According to r2SCAN meta-GGA, an O atom (bonded to 2 In, 1 Ga and 1 Zn; 3.47 Å from the defect) at an O vacancy holding two H (charge +2; as one H on metal and a hydroxyl; the missing O was bonded to 1 In, 1 Ga and 1 Zn; nearest metals Zn at 1.9 Å, Ga at 2.0 Å, In at 2.5 Å, Ga at 2.7 Å and Ga at 3.1 Å) in a-InGaZnO4 (remark: not checked against measurements; a learned potential made the glass; without the cell's charged background, about 0.2 eV higher per unit of positive charge; with the core hole its sign may differ) has an initial-state ΔBE(O 1s) vs. the O mean in the defect-free film of 0.50 eV and an O 1s binding energy shift without final-state effects, relative to the same atom in the absence of the defect of 0.13 eV.